We ran LAK on Ca₂ScAsO₆ (Fm3̄m) and found that its calculated min. direct gap is 4.810 eV. We ran DFT-r2SCAN on Pb₃CdS₂Se₂ (R3̄m) and found that its calculated min. direct gap is 0.946 eV. We ran MGGAC on CsCaSbCl₆ (P312) ((0001) in-plane biaxial strain of +1%, no out-of-plane cell relaxation) and found that its calculated min. direct gap is 4.198 eV. We ran DFT-PBEsol on Ta₂NbSbO₁₀ (Pm) and found that its calculated min. direct gap is 2.223 eV. When InAl₅As₃Bi₃ (P3m1) is calculated with MS2 (remark: doubtful: the gap is so narrow that the bands may be crossed or inverted), the calculated min. direct gap is 0.027 eV. We ran PBE0@PBE on Mg₂Cd₃ZnO₆ (P2/m) (uniaxial [010] strain of -1.5%, laterally clamped) and found that its calculated min. direct gap is 2.865 eV. When ordered SrS₀.₂₅Se₀.₇₅ (Cmmm) is calculated with DFT-PBEsol, the calculated min. direct gap is 2.050 eV. We ran DFT-HSE06 on Al6P3AsSb2 (P3m1) and found that its calculated min. direct gap is 1.297 eV and its hole conductivity effective mass (directional harmonic mean) is 0.279 mₑ. We ran DFT-HSE06 on Tl₂LiAgBr₂Cl₂ (Pmm2) and found that its calculated min. direct gap is 3.479 eV and its median ħω of optical transitions is 7.119 eV. We ran DD-RSH-CAM on C₂H₈Cl₂N₄S₂Zn (P1̄) and found that its calculated min. direct gap is 7.149 eV. When Ba₂RuN₂ (I4/mmm) is calculated with DFT-HSE06, the calculated min. direct gap is 0.318 eV. We ran DFT-HSE06 on Sr₂Cu₂MgO₂Se₂ (I4/mmm) (at a pressure of 4 GPa) and found that its calculated min. direct gap is 2.684 eV and its hole conductivity effective mass (directional harmonic mean) is 0.588 mₑ. We ran DD-r²SCANH on CsPdO₆Br (P312) and found that its calculated min. direct gap is 3.651 eV. When Pb3SeTe2 (Immm) is calculated with DFT-HSE06, the calculated min. direct gap is 0.982 eV. We ran DFT (LDA) on C4H9N7 (P21/m) and found that its calculated min. direct gap is 4.787 eV. We ran HISS on La3Al15Ge5O37 (Cc) and found that its calculated min. direct gap is 5.090 eV. When Ge6SnSi3C6 (Pm) (+2% biaxial strain in the (001) plane) is calculated with DFT-PBEsol, the calculated min. direct gap is 0.305 eV. When Ga2Al6N6AsP (Cm) (+3% uniaxial strain along [100]) is calculated with DFT-HSE06, the calculated min. direct gap is 0.243 eV. We ran HSE06+D3(BJ) on C3H3IO2 (Cmce) and found that its calculated min. direct gap is 3.768 eV. When ordered RbTe₀.₇₅Se₀.₂₅ (Pm) ((001) in-plane biaxial strain of +3%, no out-of-plane cell relaxation) is calculated with DFT (LDA), the calculated min. direct gap is 0.863 eV. We ran DFT-PBEsol on HfZrO4 (P-4m2) (+1.2% biaxial strain in the (001) plane) and found that its calculated min. direct gap is 4.061 eV. When TlPbBr₃ (Pnma) is calculated with DFT-HSE06, the calculated min. direct gap is 3.698 eV. We ran DD-PBE0 on K₂NaLaF₆ (I4/m) and found that its calculated min. direct gap is 11.75 eV. We ran LC-ωPBE on Cd₄OS₃ (Pmn2₁) (uniaxial [100] strain of -1.5%) and found that its calculated min. direct gap is 6.675 eV. When BiTeF (P63mc) is calculated with HSE06+D3(BJ), the calculated min. direct gap is 1.919 eV and the hole conductivity effective mass (directional harmonic mean) is 0.359 mₑ. When pyrochlore scandium disilicate is calculated with B3LYP, the calculated min. direct gap is 5.945 eV. We ran GW (G₀W₀@PBE) on TaNbO5 (Pm) (+2.4% biaxial strain in the (001) plane) and found that its calculated min. direct gap is 3.087 eV. We ran DFT-HSE06 on HgZn₄S₃Se₂ (Imm2) (-2.4% equibiaxial strain in (100)) and found that its calculated min. direct gap is 2.071 eV, its energy relative to the unstrained structure is 10.16 meV per atom and its mean in-plane stress σ∥ (positive = tensile) is -2.953 GPa. When Bi2Sb4SeTe8 (Cm) is calculated with evGW0@r²SCAN, the calculated min. direct gap is 0.528 eV. When ThSeF₂ (Pmmn) (in the ThSF₂ lattice) is calculated with DFT-HSE06, the calculated min. direct gap is 3.584 eV and the hole conductivity effective mass (directional harmonic mean) is 0.495 mₑ. We ran r²SCAN+D3(BJ)-ATM on HfTi3O8 (Immm) (+1.6% uniaxial strain along [100], other dimensions held) and found that its calculated min. direct gap is 2.484 eV. We ran B3LYP on SbPTe₂S₄ (P1) (in the AsPTe₂S₄ lattice) and found that its calculated min. direct gap is 1.943 eV.